Calculated properties

## the gas-phase reaction AlH2(CH3CH(CH3)O) → AlH2 + CH3CH(CH3)O
CCSD(T)//PBE0-D3(BJ) results
remark: not checked against measurements
enthalpy of reaction at 298 K: 495.4 kJ mol⁻¹

## diamond cubic Si (Fd-3m), Sn on Si's site next to a vacancy of Si, charge 0, spin 1, about D3d symmetry, nucleus: Si with 4 Si at 2.35 to 2.36 Å, 3.89 Å from the atom with the most spin, mean of 12 alike
DD-PBE0 on HSE06 geometries results
remark: the ground state is unsure
N↑ − N↓ in the atom's Voronoi cell: 0.019 electrons